First-principles data

Crystal & Symmetry & Theory & Computed bandgap [eV] \\
\hline
Mg2CdZnS4 & P-4m2 & HSE06 hybrid DFT & 3.41 \\